## trigonal HfSiC₂ (P3m1, no. 156)
DFT (LDA) results
lattice constant a: 3.334 Å
lattice constant c: 5.284 Å
density: 7.527 g/cm³
mean distance to the nearest neighbour: 1.934 Å
mean distance from Si to its 4 nearest neighbours: 1.952 Å

## monoclinic BiSb₃Se₂Te₄ (Cm, no. 8), free-standing 2D crystal, 2 layers thick
HSE06@PBE results
calculated smallest direct gap: 0.697 eV

## BCT-ZnO, (100) slab, slab thickness = 11.0 Å
DFT-PBEsol results
mean distance to the nearest neighbour: 1.905 Å
distance between the film's outermost nuclei: 8.901 Å
shortest distance between two atoms: 1.849 Å

## trigonal TaNbC (P3m1, no. 156)
PET-OMat-S (machine-learned potential) results
shear modulus (Hill average): 100.7 GPa
Young's modulus (Hill average): 262.1 GPa
elastic constant C11: 400.9 GPa
elastic constant C12: 111.5 GPa
elastic constant C13: 132.8 GPa
elastic constant C33: 422.8 GPa

## zinc-blende SiGe
DFT-PBE results
remark: doubtful
energy of mixing from Si and Ge in the Fd-3m structure: 32.14 meV/atom

## 4H-Ag (P6₃/mmc, no. 194), (0001) slab, slab thickness = 7.3 Å
WC results
remark: doubtful: it includes the strain energy of another functional's geometry
surface energy: 0.96 J/m2
expt.: Ag (Fm-3m): mean surface energy = 1.13 J/m² (solid-vapor interface)

## Si3Ge5 (Pmm2), neutral Ge vacancy (site 2 of 4), under +0.75% of biaxial strain in the (100) plane ({110} on the underlying cubic axes), 32-atom cell
GFN1-xTB (tight binding) results
calculated gap between filled and empty levels: 0.000 eV

## delta′-Ti₂N
DFT-PBE results
density of states within about 0.2 eV of the Fermi level: 0.442 states/eV per atom

## 2H-AlP, neutral Hᵢ center, 36-atom simulation cell
DFT-PBEsol results
largest shift of a host atom: 0.690 Å

## monoclinic In₄Al₂N₄AsP (Cm, no. 8)
hybrid DFT (HSE06) results
remark: doubtful: it includes the strain energy of another functional's geometry
energy of mixing from In2AlN2P and In2AlN2As in the Cm structure: 2.664 meV/atom

## beta-SiC, (110) slab, 20.1 Å thick hydrogen-passivated film
HSE06@PBE results
calculated smallest direct gap: 2.535 eV
expt.: bulk SiC (cubic, F-43m): smallest direct gap = 6.0 eV (300 K)

## orthorhombic MgCdSSe (Pmm2, no. 25), neutral V_Cd center, 32-atom supercell, referenced to the pure elements
DFT-PBE results
remark: doubtful: it includes the strain energy of another functional's geometry
formation energy: 3.61 eV